Relaxed structures from a DFT study of interstitial Si at the C core of the 90° Shockley partial in SiC (F-43m)

They can include metastable forms and reference structures, such as a clean host or a free molecule. Learned potentials proposed many of the starting structures, and made any amorphous part.

The defect in the dipole's cell (C288Si289, charge -1, net moment 1 μB), relaxed in r2SCAN:
577
Lattice="15.0888 -15.1411 0.0158 16.9147 15.1411 -0.0209 0 0 12.3218" pbc="T T T"
Si 17.471 -12.287 0.012
C 8.462 -7.848 0.008
Si 15.611 -7.254 0.006
C 15.628 -5.372 0.007
C 20.898 -5.41 0.005
Si 22.66 -4.807 0.011
Si 6.6 -4.692 0.008
Si 17.41 -4.747 0.006
C 22.656 -2.951 0.018
C 17.494 -2.881 0.007
C 27.831 -2.864 -0.001
C 6.522 -2.802 0.005
C 12.181 -2.816 0.001
Si 24.366 -2.26 0.045
Si 2.878 -2.198 0.011
Si 14.017 -2.193 0.005
Si 19.289 -2.229 0.004
C 19.527 -0.429 -0.003
C 2.627 -0.31 0.035
C 14.271 -0.312 0.006
Si 0.826 0.323 0.008
Si 16.08 0.313 -0.001
Si 6.055 0.36 0.018
C 21.896 2.105 0.005
C 16.29 2.207 0.004
Si 18.111 2.819 0.006
Si 23.684 2.821 0.004
Si 12.829 2.904 0.001
C 18.17 4.72 0.003
C 23.611 4.726 0.001
C 12.872 4.771 0.002
Si 19.974 5.326 0.006
Si 14.636 5.383 0.001
Si 25.399 5.381 -0.008
C 9.342 7.245 -0.011
C 19.979 7.237 -0.001
C 14.638 7.263 0
Si 11.108 7.853 -0.007
Si 16.405 7.888 -0.004
Si 21.764 7.881 0
C 11.086 9.709 -0.007
C 16.364 9.778 -0.008
C 21.733 9.786 -0.007
Si 12.817 10.387 -0.008
Si 18.13 10.406 -0.01
C 18.034 12.297 -0.015
C 24.241 -0.352 0.051
Si 10.906 0.507 0.14
Si 8.812 0.51 1.168
C 9.402 -2.726 1.449
Si 25.128 0.439 1.412
C 13.078 -12.919 1.55
C 14.755 -10.401 1.549
C 20.039 -10.372 1.531
Si 16.518 -9.773 1.548
C 16.489 -7.892 1.547
C 21.777 -7.888 1.536
C 11.158 -7.842 1.545
Si 18.255 -7.265 1.546
Si 23.546 -7.289 1.543
Si 12.947 -7.229 1.547
C 18.263 -5.397 1.548
C 23.534 -5.439 1.548
C 7.55 -5.29 1.544
C 12.964 -5.337 1.548
Si 20.03 -4.791 1.55
Si 25.293 -4.829 1.538
Si 9.365 -4.652 1.507
Si 14.764 -4.724 1.547
C 25.268 -2.984 1.529
Si 16.667 -2.211 1.541
Si 26.945 -2.237 1.538
Si 11.327 -2.145 1.527
C 16.88 -0.327 1.546
C 26.83 -0.328 1.504
Si 18.733 0.262 1.482
Si 30.2 0.325 1.528
C 3.271 2.226 1.535
C 13.65 2.223 1.542
C 18.999 2.168 1.528
C 8.453 2.323 1.467
C 24.663 2.27 1.536
Si 20.873 2.731 1.52
Si 15.436 2.847 1.541
Si 4.992 2.901 1.517
Si 26.428 2.898 1.538
Si 10.205 2.952 1.525
C 15.502 4.739 1.54
C 20.884 4.668 1.53
C 10.226 4.8 1.535
C 26.331 4.778 1.534
Si 22.686 5.314 1.548
Si 6.705 5.399 1.507
Si 11.994 5.39 1.538
Si 17.288 5.359 1.538
C 22.681 7.247 1.54
C 11.99 7.255 1.54
C 17.297 7.255 1.536
Si 13.748 7.887 1.537
Si 19.079 7.879 1.534
C 13.708 9.769 1.533
C 19.044 9.781 1.531
Si 15.461 10.405 1.53
Si 20.823 10.426 1.531
C 15.37 12.294 1.521
Si 17.113 12.932 1.523
C 16.907 14.825 1.524
Si 14.837 -12.289 1.552
Si 11.192 -9.739 1.551
Si 7.553 -7.221 1.553
C 20.07 -2.935 1.557
C 3.827 -2.816 1.554
C 14.852 -2.837 1.553
Si 21.819 -2.365 1.577
Si 5.61 -2.145 1.568
C 5.343 -0.258 1.615
C 11.743 -0.295 1.589
Si 3.491 0.341 1.566
Si 13.487 0.331 1.561
C 22.097 -0.544 1.712
Si 23.686 -0.47 2.697
C 9.086 -0.274 2.893
Si 8.595 -2.1 3.022
Si 7.586 2.948 3.016
C 7.588 4.801 3.042
C 15.731 -12.926 3.094
Si 17.478 -12.289 3.095
C 12.089 -10.388 3.091
C 17.405 -10.407 3.089
Si 13.862 -9.765 3.091
Si 19.157 -9.768 3.082
C 8.452 -7.866 3.092
C 13.833 -7.874 3.087
C 19.128 -7.903 3.085
Si 15.612 -7.253 3.087
Si 20.89 -7.292 3.081
Si 10.246 -7.213 3.082
C 15.63 -5.369 3.088
C 20.88 -5.447 3.089
C 10.253 -5.291 3.071
Si 22.644 -4.878 3.101
Si 12.075 -4.695 3.088
Si 17.411 -4.746 3.087
Si 6.651 -4.636 3.091
C 22.627 -3.064 3.118
C 17.488 -2.864 3.091
C 27.836 -2.864 3.078
C 12.146 -2.799 3.099
C 6.643 -2.669 3.091
Si 24.391 -2.532 3.101
Si 19.27 -2.252 3.089
Si 2.87 -2.201 3.088
Si 14.002 -2.188 3.094
C 19.434 -0.365 3.09
C 2.636 -0.309 3.09
C 14.262 -0.306 3.119
C 29.373 -0.313 3.076
Si 21.196 0.233 3.101
Si 0.84 0.323 3.079
Si 16.07 0.317 3.089
Si 27.563 0.325 3.068
Si 10.858 0.351 3.092
C 21.705 2.106 3.098
C 11.018 2.241 3.059
C 16.291 2.208 3.079
C 27.32 2.225 3.082
C 5.83 2.35 3.069
Si 23.634 2.689 3.119
Si 18.11 2.82 3.063
Si 12.795 2.859 3.075
Si 29.09 2.857 3.076
C 12.852 4.742 3.078
C 18.174 4.722 3.072
C 23.588 4.65 3.095
Si 19.978 5.331 3.066
Si 9.35 5.404 3.07
Si 14.626 5.367 3.077
Si 25.382 5.351 3.079
C 19.988 7.248 3.069
C 9.341 7.257 3.075
C 14.631 7.252 3.075
Si 11.105 7.868 3.079
Si 16.401 7.881 3.074
Si 21.779 7.896 3.073
C 11.078 9.733 3.083
C 16.36 9.772 3.069
C 21.764 9.824 3.07
Si 12.818 10.389 3.072
Si 18.126 10.402 3.069
C 18.029 12.294 3.064
Si 14.472 12.933 3.062
Si 6.02 0.5 3.218
Si 8.108 0.513 4.253
C 23.423 -0.347 4.447
C 13.077 -12.925 4.639
Si 14.837 -12.292 4.637
C 14.754 -10.403 4.632
C 20.038 -10.369 4.632
Si 11.171 -9.762 4.629
Si 16.518 -9.773 4.63
C 11.148 -7.859 4.622
C 16.49 -7.891 4.628
C 21.781 -7.89 4.621
Si 18.257 -7.263 4.625
Si 23.55 -7.291 4.636
Si 7.547 -7.228 4.631
Si 12.94 -7.24 4.625
C 18.266 -5.391 4.629
C 23.542 -5.443 4.643
C 7.547 -5.297 4.63
C 12.962 -5.347 4.623
Si 20.036 -4.787 4.628
Si 9.359 -4.658 4.622
Si 14.762 -4.729 4.627
C 20.078 -2.924 4.637
C 3.809 -2.836 4.622
C 14.854 -2.843 4.63
C 9.393 -2.731 4.62
Si 16.659 -2.211 4.629
Si 26.946 -2.247 4.612
Si 5.575 -2.147 4.628
C 21.968 -0.492 4.647
C 26.7 -0.356 4.562
C 16.874 -0.327 4.635
Si 18.662 0.302 4.628
Si 30.215 0.322 4.608
C 3.266 2.225 4.625
C 13.638 2.226 4.622
C 18.952 2.19 4.619
C 8.446 2.321 4.551
Si 15.432 2.845 4.617
Si 20.795 2.799 4.613
Si 26.382 2.838 4.634
Si 4.989 2.906 4.622
Si 10.201 2.905 4.598
C 15.5 4.736 4.618
C 20.856 4.705 4.615
C 26.305 4.737 4.618
C 10.222 4.771 4.605
Si 22.666 5.32 4.618
Si 6.706 5.396 4.595
Si 11.989 5.38 4.617
Si 17.288 5.355 4.613
C 11.987 7.249 4.619
C 22.674 7.249 4.614
C 17.295 7.25 4.613
Si 13.748 7.879 4.614
Si 19.078 7.874 4.611
C 13.711 9.757 4.609
C 19.04 9.772 4.608
Si 15.463 10.399 4.609
Si 20.817 10.416 4.608
C 15.374 12.288 4.602
Si 17.118 12.93 4.606
C 16.93 14.825 4.606
Si 25.293 -4.822 4.658
C 25.268 -2.964 4.675
Si 21.84 -2.361 4.653
Si 11.281 -2.149 4.654
C 5.169 -0.285 4.684
C 11.557 -0.265 4.698
Si 3.428 0.332 4.65
Si 13.418 0.343 4.653
C 24.612 2.169 4.721
Si 24.963 0.308 5.124
C 7.827 -0.283 5.962
Si 8.315 -2.136 6.094
C 29.371 -0.332 6.135
Si 27.567 0.265 6.108
C 5.883 2.253 6.146
Si 7.596 2.933 6.103
C 7.587 4.787 6.128
Si 9.352 5.386 6.146
C 21.732 9.785 6.15
C 18.035 12.292 6.148
Si 14.469 12.912 6.14
C 15.732 -12.926 6.178
Si 17.476 -12.285 6.177
C 12.068 -10.408 6.171
C 17.408 -10.399 6.17
Si 13.849 -9.774 6.172
Si 19.158 -9.745 6.164
C 8.445 -7.875 6.173
C 13.825 -7.881 6.168
C 19.14 -7.875 6.165
Si 15.608 -7.255 6.168
Si 20.908 -7.26 6.162
Si 10.242 -7.234 6.163
C 15.629 -5.367 6.169
C 20.92 -5.391 6.167
C 10.265 -5.323 6.15
Si 22.695 -4.792 6.18
Si 6.599 -4.694 6.168
Si 12.081 -4.711 6.164
Si 17.413 -4.741 6.168
C 17.493 -2.856 6.172
C 22.74 -2.914 6.187
C 27.837 -2.902 6.152
C 6.522 -2.803 6.166
C 12.176 -2.821 6.164
Si 2.879 -2.2 6.173
Si 14.01 -2.196 6.17
Si 19.279 -2.232 6.17
C 2.634 -0.312 6.202
C 14.263 -0.313 6.173
C 19.476 -0.344 6.166
Si 0.838 0.322 6.179
Si 16.059 0.32 6.17
Si 21.278 0.267 6.16
Si 6.056 0.36 6.179
C 16.278 2.209 6.164
C 21.662 2.156 6.152
C 27.289 2.166 6.168
C 11.077 2.351 6.155
Si 18.088 2.833 6.163
Si 23.533 2.762 6.194
Si 29.065 2.836 6.16
Si 12.831 2.904 6.161
C 18.164 4.727 6.16
C 23.554 4.687 6.168
C 12.873 4.773 6.16
Si 19.963 5.342 6.158
Si 25.359 5.337 6.156
Si 14.638 5.381 6.16
C 9.345 7.237 6.153
C 19.974 7.244 6.156
C 14.638 7.262 6.158
Si 11.106 7.856 6.165
Si 16.407 7.884 6.156
Si 21.762 7.88 6.154
C 11.08 9.717 6.179
C 16.364 9.773 6.152
Si 12.822 10.367 6.15
Si 18.131 10.401 6.151
Si 24.501 -2.282 6.263
Si 10.906 0.507 6.301
C 25.127 -0.474 6.836
Si 8.812 0.509 7.328
C 26.614 -0.484 7.533
C 9.401 -2.729 7.61
C 22.093 -0.386 7.639
C 8.454 2.322 7.628
C 13.075 -12.931 7.709
Si 14.834 -12.293 7.713
C 14.752 -10.404 7.71
C 20.041 -10.371 7.692
Si 11.14 -9.798 7.71
Si 16.517 -9.771 7.709
C 11.132 -7.881 7.706
C 16.493 -7.886 7.707
C 21.779 -7.888 7.697
Si 18.262 -7.253 7.705
Si 23.549 -7.297 7.705
Si 7.546 -7.225 7.713
Si 12.93 -7.25 7.709
C 23.539 -5.454 7.71
C 12.956 -5.35 7.709
C 18.28 -5.376 7.705
C 7.547 -5.293 7.705
Si 20.054 -4.76 7.705
Si 9.362 -4.656 7.668
Si 14.759 -4.729 7.711
C 20.117 -2.88 7.701
C 3.827 -2.818 7.715
C 14.85 -2.838 7.716
Si 21.889 -2.279 7.704
Si 26.958 -2.328 7.709
Si 16.662 -2.208 7.715
Si 5.611 -2.145 7.729
Si 11.324 -2.147 7.69
C 16.874 -0.321 7.717
Si 3.496 0.341 7.73
Si 13.483 0.331 7.728
Si 18.683 0.304 7.717
Si 30.185 0.314 7.683
C 3.276 2.226 7.697
C 13.651 2.223 7.705
C 18.953 2.194 7.708
Si 26.276 2.731 7.7
Si 15.436 2.849 7.711
Si 20.792 2.805 7.71
Si 4.995 2.902 7.679
Si 10.207 2.95 7.686
C 15.504 4.739 7.703
C 20.853 4.709 7.706
C 26.253 4.673 7.692
C 10.227 4.797 7.698
Si 22.659 5.334 7.711
Si 6.705 5.399 7.668
Si 11.996 5.387 7.701
Si 17.289 5.358 7.706
C 11.991 7.251 7.705
C 17.298 7.253 7.7
C 22.671 7.257 7.699
Si 13.75 7.881 7.7
Si 19.08 7.877 7.7
C 13.71 9.759 7.698
C 19.045 9.778 7.694
Si 15.462 10.397 7.692
Si 20.823 10.425 7.691
C 15.368 12.284 7.684
Si 17.111 12.928 7.685
C 16.899 14.821 7.685
Si 25.284 -4.834 7.751
C 25.256 -2.997 7.804
C 5.346 -0.258 7.777
C 11.74 -0.297 7.752
C 24.374 2.12 7.768
Si 23.853 0.24 7.95
C 9.085 -0.274 9.053
Si 27.433 0.272 9.15
C 15.734 -12.926 9.25
C 12.068 -10.412 9.246
C 17.407 -10.405 9.247
Si 13.848 -9.776 9.247
Si 19.159 -9.763 9.241
C 13.827 -7.883 9.246
C 19.133 -7.895 9.243
Si 15.61 -7.254 9.246
Si 20.895 -7.279 9.239
Si 10.24 -7.222 9.242
C 15.635 -5.367 9.246
C 20.892 -5.427 9.242
C 10.251 -5.296 9.23
Si 22.656 -4.852 9.24
Si 12.073 -4.698 9.249
Si 17.42 -4.737 9.247
C 22.653 -3.034 9.229
C 17.508 -2.854 9.246
Si 2.87 -2.202 9.249
Si 19.299 -2.231 9.247
Si 8.594 -2.1 9.182
C 2.634 -0.31 9.25
C 19.52 -0.346 9.245
C 29.299 -0.329 9.189
Si 0.837 0.322 9.235
Si 21.32 0.253 9.203
C 11.019 2.24 9.222
C 27.275 2.175 9.209
C 5.832 2.35 9.23
Si 29.057 2.829 9.215
Si 7.586 2.948 9.177
Si 12.796 2.858 9.239
C 12.853 4.738 9.239
C 7.588 4.8 9.203
Si 25.363 5.341 9.236
Si 9.35 5.401 9.232
Si 14.627 5.366 9.243
C 9.341 7.253 9.238
C 14.632 7.252 9.24
C 19.987 7.251 9.244
Si 11.107 7.857 9.25
Si 16.402 7.88 9.239
Si 21.776 7.903 9.239
C 16.361 9.77 9.233
C 21.763 9.828 9.232
Si 12.819 10.37 9.246
Si 18.127 10.401 9.232
C 18.029 12.292 9.225
Si 14.461 12.92 9.219
Si 17.48 -12.287 9.254
C 8.447 -7.873 9.25
Si 6.65 -4.635 9.251
C 27.837 -2.892 9.262
C 12.146 -2.802 9.26
C 6.643 -2.668 9.252
Si 24.338 -2.35 9.332
Si 14.002 -2.188 9.259
C 14.263 -0.305 9.283
Si 16.073 0.32 9.274
Si 10.856 0.351 9.254
C 21.676 2.145 9.255
C 16.292 2.211 9.254
Si 18.11 2.823 9.267
Si 23.543 2.781 9.295
C 18.173 4.725 9.251
C 23.556 4.7 9.264
Si 19.975 5.335 9.258
C 11.082 9.712 9.265
Si 6.021 0.5 9.38
C 23.837 -0.532 9.667
Si 8.109 0.513 10.415
C 22.361 -0.541 10.486
C 26.732 -0.345 10.744
Si 30.18 0.319 10.739
C 8.445 2.321 10.712
C 16.908 14.826 10.749
C 13.069 -12.927 10.776
Si 14.832 -12.295 10.786
C 14.752 -10.405 10.787
C 20.038 -10.368 10.791
Si 11.173 -9.761 10.785
Si 16.517 -9.773 10.787
C 11.15 -7.857 10.781
C 16.491 -7.89 10.786
C 21.778 -7.886 10.779
Si 18.259 -7.259 10.783
Si 23.546 -7.282 10.791
Si 7.55 -7.22 10.791
Si 12.942 -7.239 10.785
C 18.272 -5.387 10.786
C 23.531 -5.43 10.795
C 7.548 -5.292 10.789
C 12.965 -5.346 10.783
Si 20.043 -4.774 10.783
Si 25.281 -4.804 10.813
Si 9.361 -4.654 10.782
Si 14.766 -4.727 10.787
C 20.1 -2.909 10.779
C 25.234 -2.941 10.842
C 3.809 -2.835 10.784
C 14.862 -2.842 10.788
C 9.393 -2.729 10.78
Si 21.864 -2.34 10.755
Si 16.677 -2.208 10.794
Si 26.928 -2.243 10.786
Si 5.575 -2.146 10.789
Si 11.282 -2.148 10.814
C 5.168 -0.285 10.844
C 16.91 -0.326 10.788
Si 3.427 0.333 10.809
Si 13.419 0.344 10.816
Si 18.76 0.267 10.838
Si 24.937 0.288 10.847
C 3.265 2.226 10.784
C 13.638 2.226 10.786
C 18.992 2.175 10.807
C 24.606 2.186 10.786
Si 20.85 2.746 10.824
Si 15.432 2.846 10.789
Si 26.38 2.839 10.763
Si 4.988 2.907 10.781
Si 10.2 2.905 10.76
C 15.5 4.738 10.784
C 20.876 4.681 10.803
C 26.308 4.741 10.77
C 10.222 4.77 10.767
Si 22.67 5.346 10.797
Si 6.705 5.398 10.753
Si 11.991 5.373 10.779
Si 17.287 5.357 10.787
C 11.992 7.237 10.781
C 17.295 7.252 10.78
C 22.673 7.265 10.781
Si 13.749 7.878 10.781
Si 19.078 7.875 10.781
C 13.713 9.758 10.781
C 19.04 9.773 10.773
Si 15.463 10.401 10.772
Si 20.817 10.417 10.772
C 15.372 12.292 10.762
Si 17.115 12.932 10.763
C 11.556 -0.264 10.859
C 7.827 -0.282 12.123
C 15.725 -12.926 12.332
C 12.087 -10.386 12.328
C 17.404 -10.402 12.329
Si 13.861 -9.764 12.329
Si 19.155 -9.749 12.323
C 13.831 -7.874 12.328
C 19.132 -7.883 12.325
Si 20.898 -7.269 12.32
Si 10.257 -7.214 12.322
C 10.272 -5.31 12.309
Si 12.088 -4.703 12.323
Si 8.315 -2.135 12.255
C 29.387 -0.318 12.292
Si 22.344 0.196 12.299
Si 27.601 0.319 12.269
C 27.325 2.221 12.304
C 5.882 2.254 12.306
C 11.075 2.351 12.316
Si 7.595 2.935 12.263
Si 29.092 2.859 12.304
C 7.586 4.789 12.287
Si 9.35 5.391 12.305
Si 14.47 12.928 12.298
